(0001)-oriented trigonal La2GdO3 surface (P-3m1) by r2SCAN => surface energy γ 0.98 J/m^2